## Ta2O5 in I41/amd, (114) surface
r²SCAN results
remark: perhaps lowered by a distortion
γ_surf: 1.00 J m-2